{"formula": "surface reaction SiClI3_ads → SiClI2_ads + I_ads on CoSi2(110), Co/Si termination", "xc": "rev-vdW-DF2", "Si-I distance in the transition state (breaking bond) [Å]": 2.74, "magnitude of the transition state's imaginary frequency (rigid slab) [cm-1]": 58, "net Bader charge on the adsorbate in the transition state [e]": -0.19, "zero-point correction to the forward barrier [eV]": -0.02}
{"formula": "SiH2I2* → SiH2I* + I* on Co/Si-terminated CoSi(100) with 3.2 Me-amd per nm²", "case": "1.56 nm² cell, Me-amd: N,N'-dimethylacetamidinate", "xc": "rev-vdW-DF2", "remark": "the layer has a lower arrangement that the search missed; the saddle has no imaginary mode on a rigid slab; the saddle is mainly another motion than the bond's breaking", "Si-I distance in the transition state (breaking bond) [Å]": 2.57, "net Bader charge on the adsorbate in the transition state [e]": -0.10, "zero-point correction to the forward barrier [eV]": -0.04}
{"formula": "SiI3OCH(CH3)2* → SiI2OCH(CH3)2* + I* on the Si/Ti-terminated C54-TiSi2(131) surface (lattice parameters a < b < c)", "xc": "rev-vdW-DF2", "remark": "it probably has a faster way to split", "Si-I distance in the transition state (breaking bond) [Å]": 3.16, "magnitude of the transition state's imaginary frequency (rigid slab) [cm-1]": 25, "net Bader charge on the adsorbate in the transition state [e]": -0.98, "zero-point correction to the forward barrier [eV]": 0.00}